Computed values

Au2V (Immm)
functional: PET-OMat-S (machine-learned potential)
remark: not the ground state; doubtful: it relaxed to a cell whose proportions differ from the given one's by over 8%
K0: 127 GPa

MnNiP (P4/nmm)
functional: WC
net magnetic moment μ: 0.67 μB/atom

manganese aluminum (Pm-3m), +0.5% equibiaxial strain in (110)
functional: r2SCAN
calculated density: 4.871 g/cm3
average nearest-neighbor distance: 2.621 angstrom
minimum first-shell coordination distance d_min of Mn: 2.621 angstrom
longest Mn–X distance (X = first-shell neighbor): 2.634 angstrom
relative change in the (110) interplanar spacing: -0.202 %
experimental value: unstrained MnAl (τ (L1_0), P4/mmm): density 5.2 g/cm³

IrLaLu5Se2 (Amm2)
functional: HSE06
D(E) averaged from about 0.2 eV below to about 0.2 eV above EF: 0.560 states/eV per atom